| crystal | case | functional | remark | result |
|---|---|---|---|---|
| amorphous InGaZnO4 of low density (5.53 g/cm³) | Zn atom (bonded to 4 O; 2.39 Å from the defect) at interstitial H (charge -1; as a hydroxyl; nearest metals Zn at 2.4 Å, Zn at 2.6 Å, In at 2.8 Å, Zn at 3.2 Å and In at 3.3 Å) | r2SCAN | such values missed their lab check; a learned potential made the glass; metals trap two of the electrons, and in HSE06 such forms are almost never as stable as charge +1 | ⁶⁷Zn quadrupole coupling C_Q (eQV_zz/h) 12.4 MHz; asymmetry parameter η of the electric field gradient tensor 0.73 |
| amorphous InGaZnO_x (In/Ga/Zn molar ratio 10/1/1) | Zn atom (bonded to 4 O; 2.31 Å from the defect) at interstitial H (charge -1; as H on metal; nearest metals In at 1.7 Å, In at 2.2 Å, Zn at 2.3 Å, Zn at 3.4 Å and In at 3.5 Å) | r2SCAN | such values missed their lab check; a learned potential made the glass; usually not the lowest form at this charge; includes a lasting rearrangement of the glass | ⁶⁷Zn quadrupole coupling C_Q (eQV_zz/h) 17.2 MHz; asymmetry parameter η of the electric field gradient tensor 0.79 |
| amorphous InGaZnO_x (In/Ga/Zn molar ratio 1/1/2) | Zn atom (bonded to 4 O at 1.90 to 2.14 Å), defect-free, quenched sample 6 | LAK on r2SCAN geometries | such values missed their lab check; a learned potential made the glass | ⁶⁷Zn quadrupole coupling C_Q (eQV_zz/h) 34.8 MHz |
| amorphous InGaZnO_x (In/Ga/Zn molar ratio 1/3/6) | Zn atom (bonded to 4 O; 3.30 Å from the defect) at an O vacancy (charge +2; the missing O was bonded to 1 Ga and 2 Zn; nearest metals Ga at 1.8 Å, Zn at 2.6 Å, Zn at 3.0 Å, Zn at 3.3 Å and Zn at 3.5 Å) | HSE06 on r2SCAN geometries | such values missed their lab check; a learned potential made the glass; includes a lasting rearrangement of the glass | ⁶⁷Zn quadrupole coupling C_Q (eQV_zz/h) 19.3 MHz |
| amorphous InGaZnO_x (In/Ga/Zn molar ratio 5/1/3) | Zn atom (bonded to 4 O; 2.42 Å from the defect) at interstitial H (charge -1; as a hydroxyl; nearest metals Zn at 2.4 Å, Ga at 2.5 Å, In at 2.6 Å, In at 2.7 Å and In at 2.8 Å) | LAK on r2SCAN geometries | such values missed their lab check; a learned potential made the glass; metals trap two of the electrons, and in HSE06 such forms are almost never as stable as charge +1 | ⁶⁷Zn quadrupole coupling C_Q (eQV_zz/h) 24.1 MHz |
| non-crystalline In-Zn oxide of metal composition In:Zn = 1:3 | Zn atom (bonded to 5 O; 3.42 Å from the defect) at an O vacancy holding two H (charge 0; as two H on metals; the missing O was bonded to 1 In and 3 Zn; nearest metals Zn at 1.9 Å, Zn at 2.1 Å, Zn at 2.2 Å, In at 2.3 Å and Zn at 3.0 Å) | r2SCAN | such values missed their lab check; a learned potential made the glass | ⁶⁷Zn quadrupole coupling C_Q (eQV_zz/h) 20.3 MHz; asymmetry parameter η of the electric field gradient tensor 0.70 |
| amorphous InGaZnO_x (In/Ga/Zn molar ratio 2/1/2) | Zn atom (bonded to 4 O; 2.68 Å from the defect) at interstitial H (charge -1; as a hydroxyl; nearest metals Ga at 2.5 Å, Ga at 2.6 Å, Zn at 2.7 Å, Zn at 2.7 Å and Zn at 3.0 Å) | LAK on r2SCAN geometries | such values missed their lab check; a learned potential made the glass; it may ionize in a larger cell; metals trap two of the electrons, and in HSE06 such forms are almost never as stable as charge +1; includes a lasting rearrangement of the glass | ⁶⁷Zn quadrupole coupling C_Q (eQV_zz/h) 14.3 MHz |
| amorphous In-Zn oxide (In:Zn = 1:1) | Zn atom (bonded to 4 O; 2.81 Å from the defect) at an O vacancy holding one H (charge +1; as H on metal; the missing O was bonded to 3 In and 1 Zn; nearest metals In at 2.0 Å, In at 2.3 Å, In at 2.5 Å, Zn at 2.6 Å and Zn at 2.6 Å) | r2SCAN | such values missed their lab check; a learned potential made the glass | ⁶⁷Zn quadrupole coupling C_Q (eQV_zz/h) -20.6 MHz; asymmetry parameter η of the electric field gradient tensor 0.59 |
| non-crystalline Ga-Zn oxide of metal composition Ga:Zn = 1:1 | Zn atom (bonded to 4 O; 2.49 Å from the defect) at interstitial H (charge -1; as a hydroxyl; nearest metals Zn at 2.5 Å, Ga at 2.6 Å, Zn at 2.6 Å, Zn at 2.6 Å and Zn at 2.6 Å) | r2SCAN | such values missed their lab check; a learned potential made the glass; it may ionize in a larger cell; metals trap two of the electrons, and in HSE06 such forms are almost never as stable as charge +1; includes a lasting rearrangement of the glass | ⁶⁷Zn quadrupole coupling C_Q (eQV_zz/h) -15.7 MHz; asymmetry parameter η of the electric field gradient tensor 0.49 |
| amorphous In-Ga-Zn oxide (In:Ga:Zn = 4:1:1) | Zn atom (bonded to 4 O at 1.87 to 2.19 Å), defect-free, quenched sample 1 | LAK on r2SCAN geometries | such values missed their lab check; a learned potential made the glass | ⁶⁷Zn quadrupole coupling C_Q (eQV_zz/h) 29.8 MHz |
| amorphous InGaZnO_x (In/Ga/Zn molar ratio 1/1/4) | Zn atom (bonded to 4 O; 3.22 Å from the defect) at an O vacancy holding two H (charge 0; as two H on metals; the missing O was bonded to 4 Zn; nearest metals Zn at 1.9 Å, Zn at 2.0 Å, Zn at 2.1 Å, Zn at 2.1 Å and Zn at 3.7 Å) | r2SCAN | such values missed their lab check; a learned potential made the glass; includes a lasting rearrangement of the glass | ⁶⁷Zn quadrupole coupling C_Q (eQV_zz/h) -19.7 MHz; asymmetry parameter η of the electric field gradient tensor 0.57 |
| amorphous InGaZnO_x (In/Ga/Zn molar ratio 1/2/1) | Zn atom (bonded to 4 O at 1.93 to 2.35 Å), defect-free, quenched sample 1 | r2SCAN with semicore states | such values missed their lab check; a learned potential made the glass | ⁶⁷Zn quadrupole coupling C_Q (eQV_zz/h) 39.6 MHz |
| amorphous In-Ga-Zn oxide (In:Ga:Zn = 4:2:3) | Zn atom (bonded to 4 O; to 3 O without the defect; 3.88 Å from the defect) at an O vacancy holding one H (charge -1; as H on metal; the missing O was bonded to 2 In and 2 Zn; nearest metals Zn at 1.8 Å, Zn at 1.9 Å, In at 2.1 Å, In at 2.5 Å and Zn at 3.6 Å) | HSE06 on r2SCAN geometries | such values missed their lab check; a learned potential made the glass; it may ionize in a larger cell; metals trap two of the electrons, and in HSE06 such forms are almost never as stable as charge +1 | ⁶⁷Zn quadrupole coupling C_Q (eQV_zz/h) 21.2 MHz |
| amorphous Ga-Zn oxide (Ga:Zn = 1:5) | Zn atom (bonded to 4 O; 3.95 Å from the defect) at an O vacancy (charge 0; the missing O was bonded to 4 Zn; nearest metals Zn at 1.5 Å, Zn at 1.7 Å, Zn at 2.0 Å, Zn at 2.1 Å and Zn at 2.8 Å) | LAK on r2SCAN geometries | such values missed their lab check; a learned potential made the glass | ⁶⁷Zn quadrupole coupling C_Q (eQV_zz/h) -15.0 MHz |
| amorphous InGaZnO_x (In/Ga/Zn molar ratio 2/1/1) | Zn atom (bonded to 5 O at 1.93 to 2.45 Å), defect-free, quenched sample 4 | LAK on r2SCAN geometries | such values missed their lab check; a learned potential made the glass | ⁶⁷Zn quadrupole coupling C_Q (eQV_zz/h) -21.5 MHz |
| amorphous In-Ga-Zn oxide (In:Ga:Zn = 2:2:1) | Zn atom (bonded to 5 O; 3.36 Å from the defect) at interstitial H (charge -1; as H on metal; nearest metals In at 1.7 Å, Ga at 2.5 Å, Ga at 2.6 Å, Ga at 3.3 Å and Ga at 3.3 Å) | r2SCAN | such values missed their lab check; a learned potential made the glass; the structure isn't a minimum in HSE06; usually not the lowest form at this charge | ⁶⁷Zn quadrupole coupling C_Q (eQV_zz/h) 8.9 MHz; asymmetry parameter η of the electric field gradient tensor 0.88 |
| amorphous In-Zn oxide (In:Zn = 1:2) | Zn atom (bonded to 3 O; 3.36 Å from the defect) at an O vacancy holding one H (charge +1; as H on metal; the missing O was bonded to 1 In and 3 Zn; nearest metals Zn at 1.6 Å, Zn at 2.3 Å, In at 2.3 Å, Zn at 2.9 Å and Zn at 3.6 Å) | LAK on r2SCAN geometries | such values missed their lab check; a learned potential made the glass; includes a lasting rearrangement of the glass | ⁶⁷Zn quadrupole coupling C_Q (eQV_zz/h) 48.9 MHz |
| amorphous In-Zn oxide (In:Zn = 1:5) | Zn atom (bonded to 4 O; 2.40 Å from the defect) at interstitial H (charge +1; as a hydroxyl; nearest metals Zn at 2.4 Å, Zn at 2.5 Å, Zn at 2.5 Å, Zn at 2.6 Å and Zn at 2.7 Å) | LAK on r2SCAN geometries | such values missed their lab check; a learned potential made the glass; includes a lasting rearrangement of the glass | ⁶⁷Zn quadrupole coupling C_Q (eQV_zz/h) -16.6 MHz |
| amorphous InGaZnO_x (In/Ga/Zn molar ratio 5/1/6) | Zn atom (bonded to 4 O; 3.40 Å from the defect) at an O vacancy (charge 0; the missing O was bonded to 2 In and 1 Ga; nearest metals Ga at 1.5 Å, In at 1.8 Å, Zn at 3.2 Å, In at 3.3 Å and Zn at 3.4 Å) | r2SCAN | such values missed their lab check; a learned potential made the glass; includes a lasting rearrangement of the glass | ⁶⁷Zn quadrupole coupling C_Q (eQV_zz/h) -18.0 MHz; asymmetry parameter η of the electric field gradient tensor 0.46 |
| amorphous In-Ga-Zn oxide (In:Ga:Zn = 3:1:2) | Zn atom (bonded to 4 O; 3.01 Å from the defect) at interstitial H (charge -1; as H on metal; nearest metals Zn at 1.7 Å, In at 1.9 Å, In at 2.8 Å, Zn at 3.0 Å and Zn at 3.2 Å) | LAK on r2SCAN geometries | such values missed their lab check; a learned potential made the glass; usually not the lowest form at this charge; includes a lasting rearrangement of the glass | ⁶⁷Zn quadrupole coupling C_Q (eQV_zz/h) -14.1 MHz |